Relaxed structures from a DFT study of these cases:
- tricarbonyl(trimethylenemethane)ruthenium adsorbed on a full inhibitor layer of butyltrihydroxysilane (bound by Si(nBu)(OH)3 → SiC4H11O3* + ½ H2; 5.1 per nm²) on bare Ru(0001)
- the reaction Ru(tmm)(CO)3 → C7H5O3Ru* + H* (by C-H scission; Ru(tmm)(CO)3 = tricarbonyl(trimethylenemethane)ruthenium) at a full inhibitor layer of butyltrihydroxysilane (bound by Si(nBu)(OH)3 → SiC4H11O3* + ½ H2; 5.1 per nm²) on bare Ru(0001)
- the reaction [C4H12O3Si]* + Ru(tmm)(CO)3 → [C4H12O3Si]Ru(tmm)(CO)2* + CO (Ru(tmm)(CO)3 = tricarbonyl(trimethylenemethane)ruthenium) at a full inhibitor layer of butyltrihydroxysilane (bound by Si(nBu)(OH)3 → SiC4H11O3* + ½ H2; 5.1 per nm²) on bare Ru(0001)
- the reaction Ru(tmm)(CO)3 → Ru(tmm)(CO)2* + CO* (Ru(tmm)(CO)3 = tricarbonyl(trimethylenemethane)ruthenium) at a full inhibitor layer of butyltrihydroxysilane (bound by Si(nBu)(OH)3 → SiC4H11O3* + ½ H2; 5.1 per nm²) on bare Ru(0001)
- tricarbonyl(trimethylenemethane)ruthenium adsorbed on a full inhibitor layer of butyltrihydroxysilane (bound by Si(nBu)(OH)3 → SiC4H11O3* + ½ H2; 5.1 per nm²), less one molecule per cell, on bare Ru(0001)
- the reaction Ru(tmm)(CO)3 → Ru(tmm)(CO)2* + CO* (Ru(tmm)(CO)3 = tricarbonyl(trimethylenemethane)ruthenium) at a full inhibitor layer of butyltrihydroxysilane (bound by Si(nBu)(OH)3 → SiC4H11O3* + ½ H2; 5.1 per nm²), less one molecule per cell, on bare Ru(0001)
- the reaction Ru(tmm)(CO)3 → C7H5O3Ru* + H* (by C-H scission; Ru(tmm)(CO)3 = tricarbonyl(trimethylenemethane)ruthenium) at a full inhibitor layer of butyltrihydroxysilane (bound by Si(nBu)(OH)3 → SiC4H11O3* + ½ H2; 5.1 per nm²), less one molecule per cell, on bare Ru(0001)
- the reaction [C4H10O3Si]* + Ru(tmm)(CO)3 → [C4H10O3Si]Ru(tmm)(CO)2* + CO (Ru(tmm)(CO)3 = tricarbonyl(trimethylenemethane)ruthenium) at a full inhibitor layer of butyltrihydroxysilane (bound by Si(nBu)(OH)3 → SiC4H11O3* + ½ H2; 5.1 per nm²), less one molecule per cell, on bare Ru(0001)

They can include metastable forms and reference structures, such as a clean host or a free molecule. Learned potentials proposed many of the starting structures, and made any amorphous part.

A slab (C35H83O24Ru101Si7), relaxed in r2SCAN+rVV10 with the first 50 atoms held:
250
Lattice="13.485 0 0 -6.7425 11.6784 0 0 0 32.5" pbc="T T F"
Ru 0 1.557 6
Ru 2.697 1.557 6
Ru 5.394 1.557 6
Ru 8.091 1.557 6
Ru 10.788 1.557 6
Ru -1.349 3.893 6
Ru 1.348 3.893 6
Ru 4.045 3.893 6
Ru 6.742 3.893 6
Ru 9.439 3.893 6
Ru -2.697 6.229 6
Ru 0 6.229 6
Ru 2.697 6.229 6
Ru 5.394 6.229 6
Ru 8.091 6.229 6
Ru -4.046 8.564 6
Ru -1.349 8.564 6
Ru 1.348 8.564 6
Ru 4.045 8.564 6
Ru 6.742 8.564 6
Ru -5.394 10.9 6
Ru -2.697 10.9 6
Ru 0 10.9 6
Ru 2.697 10.9 6
Ru 5.394 10.9 6
Ru 1.348 0.779 8.126
Ru 4.045 0.779 8.126
Ru 6.742 0.779 8.126
Ru 9.439 0.779 8.126
Ru 12.136 0.779 8.126
Ru 0 3.114 8.126
Ru 2.697 3.114 8.126
Ru 5.394 3.114 8.126
Ru 8.091 3.114 8.126
Ru 10.788 3.114 8.126
Ru -1.349 5.45 8.126
Ru 1.348 5.45 8.126
Ru 4.045 5.45 8.126
Ru 6.742 5.45 8.126
Ru 9.439 5.45 8.126
Ru -2.697 7.786 8.126
Ru 0 7.786 8.126
Ru 2.697 7.786 8.126
Ru 5.394 7.786 8.126
Ru 8.091 7.786 8.126
Ru -4.046 10.121 8.126
Ru -1.349 10.121 8.126
Ru 1.348 10.121 8.126
Ru 4.045 10.121 8.126
Ru 6.742 10.121 8.126
Ru 0.002 1.546 10.246
Ru 2.695 1.54 10.239
Ru 1.356 3.897 10.24
Ru 4.047 3.894 10.236
Ru 2.693 6.234 10.248
Ru 5.389 6.227 10.226
Ru 5.394 1.554 10.258
Ru 8.092 1.561 10.269
Ru 10.795 1.562 10.28
Ru -1.356 3.899 10.268
Ru 6.747 3.884 10.253
Ru 9.445 3.894 10.275
Ru -2.694 6.219 10.264
Ru -0.007 6.227 10.269
Ru 8.092 6.232 10.255
Ru -4.049 8.565 10.26
Ru -1.338 8.565 10.264
Ru 1.348 8.563 10.267
Ru 4.044 8.571 10.255
Ru 6.741 8.568 10.258
Ru -5.391 10.898 10.252
Ru -2.7 10.897 10.264
Ru 0.001 10.904 10.263
Ru 2.698 10.904 10.261
Ru 5.399 10.909 10.269
Ru 4.017 5.428 12.236
Ru 4.05 0.777 12.294
Ru 6.744 0.797 12.304
Ru 9.442 0.792 12.3
Ru 12.158 0.789 12.32
Ru 0.042 3.126 12.256
Ru 2.716 3.125 12.262
Ru 5.356 3.125 12.28
Ru 8.102 3.123 12.303
Ru 10.805 3.13 12.334
Ru -1.355 5.446 12.33
Ru 1.372 5.431 12.293
Ru 6.702 5.433 12.266
Ru 9.416 5.468 12.307
Ru 5.377 7.745 12.275
Ru -2.688 7.783 12.269
Ru 0.024 7.77 12.315
Ru 2.716 7.772 12.296
Ru 8.069 7.791 12.289
Ru -4.042 10.122 12.306
Ru -1.336 10.121 12.302
Ru 1.347 10.122 12.29
Ru 4.037 10.134 12.295
Ru 6.736 10.122 12.301
Ru 1.334 0.797 12.369
C 1.3 2.217 13.985
H 0.531 3.055 14.067
H 12.185 1.771 14.371
H 2.255 2.597 14.409
O 5.121 3.223 14.418
O 6.506 5.221 14.407
O -2.645 7.736 14.407
O 2.869 7.686 14.406
O 7.993 7.859 14.437
O 4.008 10.188 14.408
O 4.237 0.719 14.491
O 9.431 0.788 14.542
O 10.744 3.191 14.53
H 5.803 4.446 14.506
O -1.526 5.617 14.525
O 5.308 7.591 14.473
O -3.932 9.894 14.506
O 6.455 9.923 14.477
H 5.447 10.133 14.518
O -1.332 10.161 14.466
O 1.358 10.186 14.473
H -2.067 11.467 14.537
C 0.756 1.007 14.634
O 6.742 1.036 14.594
O 8.287 3.239 14.604
H 9.35 3.187 14.627
H 2.448 4.917 14.598
O 9.121 5.66 14.606
H 8.828 6.64 14.637
H -2.239 6.799 14.621
O 0.189 7.503 14.614
H 4.295 7.726 14.635
H -4.619 9.16 14.556
H 7.556 1.561 14.733
O 1.583 5.341 14.75
H -0.464 6.737 14.678
H 0.414 10.331 14.731
C 12.792 0.977 14.813
H 10.13 1.422 14.801
H 12.301 0.078 15.129
Si 5.337 1.789 15.098
Si 7.874 4.739 15.148
Si 6.605 8.389 15.069
Si -2.502 9.224 15.062
Si 2.735 10.876 15.079
Si 1.664 6.989 15.165
Si -1.903 4.292 15.386
H 0.354 4.358 15.491
C 1.459 0.379 15.739
H 2.523 0.543 15.798
O -0.363 3.757 15.79
H -5.595 11.056 15.99
Ru 0.26 1.844 16.664
H 5.388 4.507 16.807
C 5.215 1.955 16.946
C 6.802 8.442 16.916
C -2.499 9.179 16.913
C 2.749 10.798 16.925
C 7.538 4.801 16.977
C 1.813 7.085 17.008
H 9.61 2.704 17.14
H 4.549 2.813 17.1
C 10.846 4.495 17.081
H 10.022 5.202 17.094
H -4.047 7.666 17.064
H 7.561 9.217 17.099
H 5.841 6.134 17.166
H 7.283 7.511 17.229
H 3.25 9.852 17.156
H -3.039 10.079 17.228
H 0.686 10.164 17.152
H 6.193 2.284 17.321
H 2.765 6.606 17.276
H 1.92 8.136 17.293
H -1.474 9.315 17.277
H 3.413 11.575 17.326
H 7.847 3.845 17.413
C 6.094 5.098 17.394
H 8.191 5.541 17.449
H 3.689 0.535 17.47
H 0.532 5.404 17.491
H -2.454 7.108 17.503
H 7.709 0.143 17.638
H -0.269 6.96 17.569
C -3.13 7.962 17.587
H 4.77 8.034 17.564
H 5.222 9.727 17.605
H 11.253 2.451 17.672
C 10.42 3.167 17.721
H -1.855 4.94 17.704
C 1.407 10.817 17.663
H -1.429 11.608 17.73
C 4.686 0.821 17.819
C 0.672 6.445 17.803
C 5.593 8.721 17.805
C -0.366 0.719 17.934
C 1.326 2.598 17.991
O 12.753 0.027 18.795
H 3.729 4.653 18.752
O 1.888 3.082 18.881
C 5.88 4.829 18.878
H 6.079 3.771 19.082
C -3.447 8.225 19.055
H -4.112 9.093 19.121
H 2.066 9.365 19.08
C 1.572 10.34 19.103
C 9.993 3.314 19.177
H 4.293 6.26 19.209
C 4.576 1.234 19.285
H 8.664 1.608 19.253
H 4.108 2.22 19.339
H 9.189 4.052 19.251
C 4.478 5.191 19.335
C 0.896 6.464 19.311
H 8.464 6.761 19.291
C 5.937 8.604 19.287
H -0.44 9.578 19.367
H 6.624 5.388 19.457
H 1.828 5.938 19.537
H 6.275 7.583 19.491
H 6.79 9.257 19.499
H 1.032 7.497 19.646
H -2.523 8.517 19.569
H 2.265 11.005 19.624
H 2.743 0.179 19.727
H 10.331 1.244 19.711
H 5.582 1.356 19.705
H 10.834 3.719 19.749
H -3.424 6.165 19.736
C 9.54 1.995 19.782
H -0.386 4.78 19.763
C 9.408 7.039 19.765
H -1.192 6.348 19.882
C 0.271 10.234 19.879
H 3.913 8.323 20.024
H -0.203 11.209 19.992
C 3.764 0.249 20.113
C -0.253 5.82 20.072
H 4.473 9.996 20.058
H -2.545 10.926 20.083
C 4.782 8.961 20.209
H 4.312 4.946 20.386
H 9.271 2.101 20.835
H 9.193 7.264 20.812
H 0.435 9.827 20.879
O -0.602 2.294 21.003
H -0.081 5.826 21.149
H 3.699 0.557 21.158
H 5.059 8.841 21.258
C 0.25 1.709 21.451

A slab (C34H83O23Ru101Si7), relaxed in r2SCAN+rVV10 with the first 50 atoms held:
248
Lattice="13.485 0 0 -6.7425 11.6784 0 0 0 32.5" pbc="T T F"
Ru 0 1.557 6
Ru 2.697 1.557 6
Ru 5.394 1.557 6
Ru 8.091 1.557 6
Ru 10.788 1.557 6
Ru -1.349 3.893 6
Ru 1.348 3.893 6
Ru 4.045 3.893 6
Ru 6.742 3.893 6
Ru 9.439 3.893 6
Ru -2.697 6.229 6
Ru 0 6.229 6
Ru 2.697 6.229 6
Ru 5.394 6.229 6
Ru 8.091 6.229 6
Ru -4.046 8.564 6
Ru -1.349 8.564 6
Ru 1.348 8.564 6
Ru 4.045 8.564 6
Ru 6.742 8.564 6
Ru -5.394 10.9 6
Ru -2.697 10.9 6
Ru 0 10.9 6
Ru 2.697 10.9 6
Ru 5.394 10.9 6
Ru 1.348 0.779 8.126
Ru 4.045 0.779 8.126
Ru 6.742 0.779 8.126
Ru 9.439 0.779 8.126
Ru 12.136 0.779 8.126
Ru 0 3.114 8.126
Ru 2.697 3.114 8.126
Ru 5.394 3.114 8.126
Ru 8.091 3.114 8.126
Ru 10.788 3.114 8.126
Ru -1.349 5.45 8.126
Ru 1.348 5.45 8.126
Ru 4.045 5.45 8.126
Ru 6.742 5.45 8.126
Ru 9.439 5.45 8.126
Ru -2.697 7.786 8.126
Ru 0 7.786 8.126
Ru 2.697 7.786 8.126
Ru 5.394 7.786 8.126
Ru 8.091 7.786 8.126
Ru -4.046 10.121 8.126
Ru -1.349 10.121 8.126
Ru 1.348 10.121 8.126
Ru 4.045 10.121 8.126
Ru 6.742 10.121 8.126
Ru 2.698 1.538 10.236
Ru 1.354 3.894 10.241
Ru 4.046 3.896 10.237
Ru 2.693 6.234 10.248
Ru 5.388 6.228 10.228
Ru 0.006 1.547 10.252
Ru 5.392 1.555 10.256
Ru 8.095 1.563 10.265
Ru 10.794 1.563 10.279
Ru -1.354 3.898 10.274
Ru 6.746 3.883 10.254
Ru 9.447 3.894 10.277
Ru -2.695 6.218 10.264
Ru -0.007 6.226 10.272
Ru 8.091 6.231 10.254
Ru -4.048 8.566 10.258
Ru -1.338 8.563 10.264
Ru 1.349 8.561 10.267
Ru 4.043 8.571 10.255
Ru 6.74 8.568 10.257
Ru -5.391 10.903 10.257
Ru -2.699 10.9 10.265
Ru 0.001 10.901 10.258
Ru 2.698 10.904 10.259
Ru 5.397 10.909 10.265
Ru 4.017 5.431 12.236
Ru 4.053 0.778 12.303
Ru 6.746 0.795 12.286
Ru 9.443 0.793 12.299
Ru 12.153 0.79 12.311
Ru 0.036 3.123 12.261
Ru 2.717 3.12 12.26
Ru 5.355 3.124 12.282
Ru 8.1 3.124 12.304
Ru 10.806 3.126 12.34
Ru -1.361 5.448 12.331
Ru 1.371 5.429 12.296
Ru 6.699 5.433 12.263
Ru 9.412 5.468 12.309
Ru 5.378 7.747 12.28
Ru -2.69 7.785 12.268
Ru 0.023 7.77 12.317
Ru 2.717 7.773 12.296
Ru 8.069 7.79 12.285
Ru -4.04 10.121 12.302
Ru -1.334 10.121 12.301
Ru 1.348 10.121 12.285
Ru 4.038 10.135 12.293
Ru 6.734 10.123 12.294
Ru 1.324 0.789 12.39
C 1.333 2.189 14.039
H 0.572 3.025 14.102
H 12.233 1.709 14.394
H 2.336 2.54 14.366
O 5.147 3.21 14.435
O 6.479 5.229 14.392
O -2.647 7.74 14.403
O 2.874 7.699 14.405
O 7.996 7.869 14.425
O 4.02 10.209 14.408
O 4.283 0.733 14.528
O 6.781 0.998 14.502
O 10.744 3.177 14.531
H 5.788 4.437 14.502
O -1.574 5.632 14.517
O 5.322 7.614 14.502
H -4.614 9.159 14.537
O -3.928 9.895 14.481
O 6.464 9.948 14.457
O -1.323 10.153 14.467
O 1.363 10.182 14.461
H 5.461 10.175 14.512
O 9.42 0.788 14.562
C 0.8 0.894 14.601
H 9.313 3.198 14.643
O 8.264 3.254 14.63
H 2.436 4.884 14.611
O 9.099 5.662 14.623
H 8.824 6.645 14.645
H -2.245 6.777 14.605
H -2.039 11.475 14.559
H 7.638 1.428 14.687
O 1.58 5.345 14.676
H -0.465 6.755 14.711
O 0.2 7.504 14.653
H 4.312 7.754 14.652
H 0.416 10.306 14.723
H 10.119 1.433 14.804
C 12.859 0.981 14.922
Si 5.429 1.779 15.097
Si 6.624 8.425 15.068
Si -2.505 9.225 15.053
Si 2.735 10.867 15.082
Si 7.836 4.757 15.158
Si 1.686 6.976 15.162
H 12.367 0.124 15.346
Si -1.942 4.305 15.387
H 0.3 4.461 15.404
C 1.52 0.305 15.733
H 2.595 0.331 15.704
O -0.379 3.88 15.811
H -5.645 11.066 16.114
Ru 0.601 2.051 16.43
C 6.906 8.562 16.902
C -2.535 9.199 16.907
C 2.72 10.756 16.93
C 5.552 1.877 16.952
H 5.285 4.64 16.977
C 7.462 4.875 16.98
C 1.914 6.959 17
H 7.784 9.221 16.972
H 9.466 2.738 17.069
C 10.79 4.462 17.08
H 9.986 5.191 17.124
H 5.805 6.284 17.055
H -3.962 7.571 17.078
H 0.789 9.786 17.086
H 6.616 1.837 17.223
H 5.218 2.876 17.231
H 2.757 6.279 17.19
H 3.348 9.892 17.169
H -3.152 10.057 17.204
C 1.995 2.916 17.318
H 7.252 7.606 17.302
H 2.256 7.945 17.331
H -1.531 9.422 17.285
H 3.726 0.833 17.444
C 6.048 5.284 17.42
H 0.303 5.573 17.436
H 8.161 5.593 17.422
H 5.497 10.112 17.424
H 3.243 11.617 17.364
H 11.107 2.362 17.529
H 7.715 3.922 17.456
H -2.327 7.139 17.511
H 0.759 11.475 17.54
C 10.319 3.116 17.648
C -3.067 7.941 17.593
C 1.361 10.562 17.612
H -1.905 4.856 17.729
H -0.1 7.256 17.713
H 4.908 8.484 17.718
H -1.574 11.55 17.674
C 4.762 0.878 17.796
C 0.703 6.516 17.826
C 5.799 9.122 17.788
O 2.838 3.504 17.853
C -0.069 1.387 17.997
C 5.962 5.249 18.944
O -0.447 0.922 18.99
H 8.516 1.567 19.095
C 9.935 3.202 19.121
C -3.394 8.195 19.061
H -4.144 8.992 19.118
H 2.182 9.285 19.119
C 1.515 10.153 19.074
H 3.824 5.111 19.216
H 4.428 6.765 19.168
H -0.3 8.989 19.243
C 6.222 9.243 19.248
C 4.749 1.244 19.277
H 9.191 3.994 19.256
H 6.147 4.221 19.282
H 6.787 5.844 19.349
C 1.018 6.324 19.306
H 8.676 6.585 19.335
H 7.058 9.948 19.311
H 4.47 2.298 19.378
H 1.764 5.532 19.404
C 4.648 5.753 19.517
H 10.154 1.1 19.569
H 6.606 8.274 19.589
H -2.502 8.589 19.559
H 2.029 10.947 19.622
H 2.757 0.52 19.709
H 5.766 1.16 19.684
C 9.4 1.885 19.658
H 10.815 3.509 19.698
H 1.483 7.234 19.702
H -0.483 10.67 19.739
H -0.665 5.042 19.769
H -3.161 6.157 19.772
C -3.895 6.964 19.796
C 0.197 9.817 19.752
H 4.68 10.652 19.813
H -2.724 11.001 19.985
C 3.779 0.385 20.076
C -0.212 5.97 20.128
H -0.968 6.757 20.064
H 4.285 8.971 20.184
C 5.095 9.704 20.16
H 4.674 5.779 20.609
H 9.115 1.957 20.71
H -4.122 7.183 20.841
H 0.343 9.522 20.794
H 3.789 0.64 21.137
H 0.035 5.831 21.182
H 5.442 9.849 21.184
